Computed values

We ran r2SCAN on orthorhombic ZnPd5Mg6 [No. 71] and found that its mean Bader charge (Mg) is 1.58 e, its mean Bader charge (Pd) is -1.72 e and its mean Bader charge (Zn) is -0.90 e.